According to RPBE, the indium gold phosphide In3AuP4 (Pmmm) has a density of states within about 0.2 eV of the Fermi energy of 0.361 states/eV per atom.

At the SevenNet-0 (machine-learned potential) level, MgHgSeTe (P3m1) shows an elastic constant C44 of 10.59 GPa, a polycrystalline Poisson's ratio ν (Hill average) of 0.382, a vL (polycrystal) of 3.048 km/s, a speed of sound (shear waves, polycrystal) of 1.333 km/s and a Debye temperature from elastic constants of 140.7 K.